IrNiMg (P4₃22, #95) was studied in r2SCAN meta-GGA, where its ρ equals 10.56 g/cm^3, its energy above the convex hull of competing phases equals -17 meV atom⁻¹, its energy of cohesion equals 4.80 eV per atom and its density of states at the Fermi level equals 0.50 per eV per atom.

Within r²SCAN+rVV10, SnCdCu₂Te₂S₂ (Fmm2, #42) is found to have a shear modulus of elasticity of 21 GPa and a tensile modulus of 57 GPa.

AlCoFe₂ (Immm, #71) was studied in Meep, on r²SCAN, where its ER of the wire-grid polarizer (WGP) at 193 nm equals 26.2 dB and its wire-grid polarizer transmittance at 193 nm equals 28 %.

Within r²SCAN+rVV10, SiSe₂ (P2₁/c, #14) is found to have a net magnetic moment μ of 0.00 μB per atom.

MgCaO₂ (Pmmn, #59) was studied in r2SCAN meta-GGA, where its shear modulus of elasticity equals 93 GPa and its tensile modulus equals 226 GPa.

Within r²SCAN+rVV10, KAuO2 (Pmmm) is found to have a shear modulus of elasticity of 28 GPa and a tensile modulus of 73 GPa.

Within r2SCAN meta-GGA, AuIrTh₂ (R3̄m, #166) is found to have a calculated E_gap of 0.00 eV.

Within r2SCAN meta-GGA, TiScN₂ (I4₁/amd, #141) is found to have an E_form of -2.04 eV per atom.

Within r2SCAN meta-GGA, Co₄Ca₃Ge₄ (I4̄3m, #217) is found to have a shear modulus of elasticity of 47 GPa and a tensile modulus of 119 GPa.

Y3Rh (Pnma) (no spin) was studied in r2SCAN meta-GGA, where its calculated E_gap equals 0.00 eV. Experimentally, Y3Rh (Pnma) has a band gap of 0 eV (a metal, no gap).

TmCu2Ge2 (I4/mmm) was studied in r2SCAN meta-GGA, where its ρ(300 K) equals 13.6 micro-ohm cm.

Within r²SCAN+rVV10, with independent particles, Au₃Sc₅ (P6₃/mcm, #193) is found to have an imaginary refractive index k of the film at 365 nm of 2.29 and a refractive index n of the film at 365 nm of 2.03.

Within Boltzmann equation in r²SCAN, AlGaCu₂Se₄ (I4̄, #82) is found to have a coherence fraction κC/(κP + κC) at room temperature from r2SCAN BTE calculations of 1.46 %, a ratio of maximum to minimum directional lattice thermal conductivity at room temperature from the Boltzmann transport equation with the r2SCAN functional of 1.00, a lowest directional κL at room temperature (r2SCAN, phonon BTE) of 6.78 W m-1 K-1, an average relative linewidth ⟨Γ/ω⟩ at room temperature from the r2SCAN phonon Boltzmann equation of 1.74 % and a direction-averaged lattice contribution to the thermal conductivity at room temperature from Boltzmann transport theory at the r2SCAN level of 6.79 W m-1 K-1.

NbTe₄Br (C2/c, #15) was studied in r²SCAN+rVV10, where its shear modulus of elasticity equals 11 GPa and its tensile modulus equals 28 GPa.

Ca₃SiO (Pnma, #62) was studied in r2SCAN meta-GGA, where its net magnetic moment μ equals 0.00 μB per atom.

Within r²SCAN+U, BaMo₄O₁₆P₂ (I4̄2m, #121) is found to have a shear modulus of elasticity of 37 GPa and a tensile modulus of 93 GPa.

sulvanite-type Cu3TaSe4 (P-43m) was studied in r2SCAN meta-GGA, where its volume equals 22.8 Å³/atom.

Within TASK, V₂O₅ (C2/m, #12) is found to have a calculated direct–fundamental bandgap difference (TASK) of 0.15 eV.

CrO₃ (Ama2, #40) was studied in HSE06+D3, where its calculated E_gap equals 3.69 eV. In the lab, it shows an optical gap of 2.0 eV.

K2ZnTe2 (Ibam) was studied in Boltzmann equation in r²SCAN+rVV10, where its proportion of κ_lat due to interband phonon tunnelling at room temperature (r2SCAN with vdW interactions) equals 8.20 %, its ratio of maximum to minimum directional lattice thermal conductivity at room temperature from the Boltzmann transport equation with the r2SCAN functional equals 2.14, its lowest directional κL at room temperature (r2SCAN, phonon BTE) equals 0.76 W m-1 K-1, its r2SCAN+vdW average phonon linewidth-to-frequency ratio at room temperature equals 3.2 % and its direction-averaged lattice contribution to the thermal conductivity at room temperature from Boltzmann transport theory at the r2SCAN level equals 1.11 W m-1 K-1.

Within HSE06 hybrid DFT, Cd4SeS3 (Pmn21) is found to have a calculated E_gap of 2.04 eV.

Within revTPSS, Mn₃Ta₅ (P4/mmm, #123) is found to have a net magnetic moment μ of 0.00 μB per atom.

ThTb₃N₄ (Cmmm, #65) was studied in r2SCAN meta-GGA (remark: 4f moments left out), where its net magnetic moment μ equals 0.00 μB per atom.

Sc₂CI₂ (R3̄m, #166) was studied in r²SCAN+D4, where its B0 equals 40 GPa.